formula  system  functional  remark  IAO partial charge on O in the ground state [e]
HfO2/SiO2 on Si(001) (model 2)  O atom (bonded to 1 Si at 1.63 Å and 2 Hf at 2.19 to 2.21 Å; 0.1 Å into the amorphous HfO2 from the SiO2/HfO2 interface nearest the channel's upper face) in a stack  HSE06  one small model of the interface  -0.86
SiO2 on Si(001)  O atom (bonded to 2 Si at 1.61 to 1.62 Å with an angle of 145°; 5.3 Å into the amorphous SiO2 from the interface) in a stack  HSE06  one small model of the interface  -0.93